an optimally tuned hybrid with spin-orbit coupling predicts that BiSb3O8 in C2, No. 5 has a calculated E_g of 4.08 eV.
r2SCAN+rVV10 gives Sr2KCsCl6 in R3, No. 146 a mean atomic volume of 33.9 A^3/atom.